PBEsol gives Sn2In3GeSb3 (space group R3) a mean atomic volume of 27.2 Å3/atom.

r2SCAN predicts that Ti2IrRhSb2 (space group P-4m2) has a mean atomic volume of 19.1 Å3/atom.